First-principles data

AgTi2ZrC [P4/mmm, tetragonal]
functional: r²SCAN
Zr 4d orbital occupancy per atom: 3.1
mean energy of the filled zirconium 4d states measured from the Fermi level: -2.21 eV
Ti 3d orbital occupancy per atom: 2.8
mean energy of the filled titanium 3d states measured from the Fermi level: -1.75 eV
Ag 4d orbital occupancy per atom: 9.7
mean energy of the filled silver 4d states measured from the Fermi level: -4.95 eV

GaInY3 [Fmm2, orthorhombic]
functional: r²SCAN
Ga 4s orbital occupancy per atom: 1.2
mean energy of the filled gallium 4s states measured from the Fermi level: -5.99 eV
Ga 4p orbital occupancy per atom: 2.6
mean energy of the filled gallium 4p states measured from the Fermi level: -1.38 eV

Ta3Ni5Sb5 [C2]
functional: r²SCAN
Ta 5d orbital occupancy per atom: 4.1
normalized first moment of the occupied Ta 5d projected density of states about the VBM: -2.75 eV
Ni 3d orbital occupancy per atom: 8.9
normalized first moment of the occupied Ni 3d projected density of states about the VBM: -2.40 eV
Sb 5s orbital occupancy per atom: 1.6
normalized first moment of the occupied Sb 5s projected density of states about the VBM: -9.88 eV

Ti5MnSe10 [P-1, triclinic]
functional: r²SCAN
Mn 3d orbital occupancy per atom: 5.4
mean energy of the filled manganese 3d states measured from the Fermi level: -3.62 eV
Ti 3d orbital occupancy per atom: 2.7
mean energy of the filled titanium 3d states measured from the Fermi level: -3.03 eV
Se 4p orbital occupancy per atom: 4.6
mean energy of the filled selenium 4p states measured from the Fermi level: -3.43 eV

Al4Co5Hf [P4/mmm, tetragonal]
functional: r²SCAN
Hf 5d orbital occupancy per atom: 3.2
mean energy of the filled hafnium 5d states measured from the Fermi level: -2.85 eV
Co 3d orbital occupancy per atom: 8.0
mean energy of the filled cobalt 3d states measured from the Fermi level: -2.04 eV
Al 3p orbital occupancy per atom: 2.4
mean energy of the filled aluminum 3p states measured from the Fermi level: -4.15 eV

V2NbAg2S6 [P-1, triclinic]
functional: r²SCAN
Ag 4d orbital occupancy per atom: 9.8
normalized first moment of the occupied Ag 4d projected density of states about the VBM: -4.24 eV
Nb 4d orbital occupancy per atom: 3.8
V 3d orbital occupancy per atom: 3.7
normalized first moment of the occupied V 3d projected density of states about the VBM: -2.16 eV
S 3p orbital occupancy per atom: 4.7

Zn3Au4MgLa2 [P-4m2, tetragonal]
functional: r²SCAN
La 5d orbital occupancy per atom: 2.4
mean energy of the filled lanthanum 5d states measured from the Fermi level: -2.38 eV
La 4f orbital occupancy per atom: 0.2
mean energy of the filled lanthanum 4f states measured from the Fermi level: -1.84 eV
Au 5d orbital occupancy per atom: 9.7
mean energy of the filled gold 5d states measured from the Fermi level: -4.92 eV

C20H12Cl4N2O2 [P-1]
functional: r2SCAN+rVV10
C 2p orbital occupancy per atom: 2.7
normalized first moment of the occupied C 2p projected density of states about the VBM: -4.72 eV
H 1s orbital occupancy per atom: 0.6
normalized first moment of the occupied H 1s projected density of states about the VBM: -5.75 eV
O 2p orbital occupancy per atom: 4.7
normalized first moment of the occupied O 2p projected density of states about the VBM: -5.00 eV

AlCa2Si [P21/m, monoclinic]
functional: r²SCAN
Al 3p orbital occupancy per atom: 2.9
mean energy of the filled aluminum 3p states measured from the Fermi level: -1.76 eV
Si 3p orbital occupancy per atom: 3.7
mean energy of the filled silicon 3p states measured from the Fermi level: -2.11 eV

YbCrTeO6 [P-31c]
functional: r2SCAN+U
Yb 5d orbital occupancy per atom: 1.0
normalized first moment of the occupied Yb 5d projected density of states about the VBM: -3.87 eV
Yb 4f orbital occupancy per atom: 13.1
normalized first moment of the occupied Yb 4f projected density of states about the VBM: -1.73 eV
Cr 3d orbital occupancy per atom: 4.1
normalized first moment of the occupied Cr 3d projected density of states about the VBM: -2.01 eV

LiLa3SnS7 [P63]
functional: r²SCAN
S 3p orbital occupancy per atom: 4.7
normalized first moment of the occupied S 3p projected density of states about the VBM: -1.85 eV

Fe11VSi4 [R-3m, rhombohedral]
functional: r²SCAN
V 3d orbital occupancy per atom: 4.0
mean energy of the filled vanadium 3d states measured from the Fermi level: -2.66 eV
Fe 3d orbital occupancy per atom: 6.9
mean energy of the filled iron 3d states measured from the Fermi level: -2.42 eV
Si 3p orbital occupancy per atom: 3.2
mean energy of the filled silicon 3p states measured from the Fermi level: -4.72 eV